Bi on Si's site in α-quartz SiO2 in P3221 (in its lowest form at each charge) was studied in HSE (remark: a doubtful state; not checked against measurements), where its relaxation volume in charge state -1 with the Fermi level at the valence band maximum equals 33.7 Å^3, its ΔV_rel (q = -1, EF = EC) equals 16.9 Å^3, its strain derivative of the defect formation energy, dE_f/dε, for biaxial tension in the (001) plane, q = -1, EF at the VBM equals -145 meV/%, its strain sensitivity of the defect formation energy under [100] uniaxial tensile stress, signed minimum over orientations (q = -1, Fermi level at VBM) equals -97 meV/% and its max. dE_f/dε over orientations (uniaxial stress ∥ [100], tensile ε > 0, q = -1, EF = E_VBM) equals -16 meV/%. Pt incorporated on the Hf sublattice in ZrHfO4 in Pc (an ordered alloy, in its lowest form at each charge) was studied in HSE (remark: not checked against measurements), where its relaxation volume in charge state +1 with the Fermi level at the valence band maximum equals 2.9 Å^3 and its ΔV_rel (q = +1, EF = EC) equals 4.6 Å^3. Cl incorporated on the C sublattice adjacent to a F interstitial in 4H-SiC (in its lowest form at each charge) was studied in r²SCAN (remark: not checked against measurements), where its relaxation volume in charge state 0 equals 20.1 Å^3, its rate of change of formation energy with (001) in-plane biaxial tensile strain at charge 0 equals -524 meV/%, its strain sensitivity of the defect formation energy under [100] uniaxial tensile stress, signed minimum over orientations (q = 0) equals -241 meV/% and its maximum ∂E_form/∂ε over orientations, uniaxial tension along [100] with lateral relaxation, charge state 0 equals -178 meV/%. Within GGA-PBEsol, Nb on Pt's site in Pt in Fm-3m (remark: this method missed its lab check) is found to have a defect relaxation volume of 1.5 Å^3, a strain derivative of the formation energy under tensile biaxial strain in the (111) plane of -21 meV/% and a strain derivative of the defect formation energy under uniaxial tension along [100] of -5 meV/%.